First-principles data

We ran DFT-HSE06 on LaRbO₂ (space group R3̄m, No. 166) (remark: doubtful) and found that its harmonic average of the effective mass of holes over crystal directions is 1.185 mₑ.

We ran DFT (LDA) on C₄H₅NO₄S (space group P1̄, No. 2) and found that its harmonic average of the effective mass of holes over crystal directions is 4.256 mₑ.

We ran r2SCAN+D3(BJ) on CsNaTlPO4 (space group I-4) (remark: doubtful) and found that its harmonic average of the effective mass of holes over crystal directions is 5.457 mₑ.

We ran HSE06+D3 on CH₄N₂Se (space group P2₁2₁2, No. 18) (at 1 GPa) (remark: doubtful) and found that its harmonic average of the effective mass of holes over crystal directions is 1.088 mₑ.